evGW@r2SCAN gives In3GaTe2Se2 [Cm] a theoretical band gap of 1.26 eV.
M06-SX gives Cd2Mg2SSe2Te [Amm2] a theoretical band gap of 2.08 eV.